First-principles data

cubic Cs2PbCrCl6 (Fm-3m), FM ordering / DFT (PBEsol) / magnetization M 0.40 μB per atom
tetragonal Ta8N (P42/mnm) / DFT (r2SCAN) / DOS near EF (about ±0.4 eV) 0.753 states/eV per atom / arithmetic mean of the Voigt and Reuss shear moduli 82.24 GPa / polycrystalline Young's modulus (Hill) 220.0 GPa / elastic modulus C11 352.8 GPa / elastic modulus C12 140.3 GPa / elastic modulus C13 180.8 GPa